DFT results

Q: What does GGA-PBEsol give for MoVP2 (space group Pmm2) ((3,3) superlattice)?
A: The density of states within about 0.4 eV of the Fermi level is 0.490 states/eV per atom.

Q: What does rVV10 give for Nb2W2Te5Se3 (space group Pm)?
A: The density of states within about 0.4 eV of the Fermi level is 0.495 states/eV per atom.

Q: What does optB86b-vdW give for Ga2Cd3MgCa6 (space group I4mm)?
A: The density of states within about 0.4 eV of the Fermi level is 0.611 states/eV per atom.

Q: What does BEEF-vdW give for HfAl2N2 (space group C2/m)?
A: The density of states within about 0.4 eV of the Fermi level is 0.299 states/eV per atom.